{"formula": "paramontroseite vanadium dioxide", "xc": "PBEsol+DMFT", "maximum long-time d-shell magnetic moment in the paramagnetic phase [μ_B]": 0.696, "highest instantaneous on-site magnetic moment of the d electrons [μ_B]": 1.586}
{"formula": "Ba2Ag3GaAl4", "sg": "No. 115", "xc": "SevenNet-0 (machine-learned potential)", "E_f [eV atom⁻¹]": -0.29}
{"formula": "LaPd8In2", "sg": "No. 2", "case": "nickel dopant on a palladium site (Ni_Pd) (site 4 of 4), 1/24 substitution", "xc": "DFT (PBEsol)", "a [Å]": 4.124, "cell length b [Å]": 6.476, "cell parameter along the c axis [Å]": 7.474, "average distance from the dopant site to its 12 nearest neighbors [Å]": 2.841, "ΔV/V (per-atom volumes) [%]": -0.533}
{"formula": "Rb4KH5", "sg": "R-3m", "case": "neutral H vacancy (site 2 of 3), 40-atom cell", "xc": "DD-RSH-CAM", "computed largest eigenvalue gap in the neighborhood of the Fermi level [eV]": 2.887, "computed energy of the lowest unoccupied state relative to the highest occupied state [eV]": 2.390, "net spin magnetic moment per cell [μ_B]": 1, "maximum spin magnetic moment on a single atom [μ_B]": 0.016}